Computed values

compound & space group & system & theory & result \\
\hline
tetragonal MgCaBa & I4mm & +2% (110) biaxial strain, out-of-plane dimension fixed & HSE & lowest optical-branch frequency at the BZ center (negative for an imaginary mode) 80.13 cm^-1 \\
tetragonal SnMgCuNaSe$_{4}$ & I-4 & - & PET-MAD-S 1.6 (machine-learned potential) & lowest optical-branch frequency at the BZ center (negative for an imaginary mode) 52.66 cm^-1 \\
monoclinic BiAgBaSe$_{3}$ & P2$_{1}$/m & - & r²SCAN & lowest optical-branch frequency at the BZ center (negative for an imaginary mode) 31.65 cm^-1; isotropic average of the lattice thermal conductivity tensor at 300 K 0.805 W/m-K; lattice thermal conductivity (κ$_{xx}$ + κ$_{yy}$ + κ$_{zz}$)/3 at 300 K with one isotope per element 0.806 W/m-K \\
FeSi & Pm-3m & +2% biaxial strain in the (110) plane, other dimensions held & HSE & lowest optical-branch frequency at the BZ center (negative for an imaginary mode) 266.5 cm^-1 \\